* an extra Al atom in hydrogenated amorphous silicon nitride (SiN:H) with 20% H, charge +2, mean over cells' lowest sites: r²SCAN (remark: this method missed its lab check; the glass is a bond-switching model; charge or spin leaves the guest in some cells; the guest binds to a flaw of the glass in some cells) minimum interatomic distance to Al 1.80 Å